Calculated properties

Task: estimate the r2SCAN+rVV10 result for Ba$_{2}$Ag$_{3}$SnSb$_{4}$ in P$\bar{4}$m2, no. 115.
Answer: absorptive part of the interband relative permittivity at 3 eV 14 and absorptive part of the interband relative permittivity at 5 eV 6.1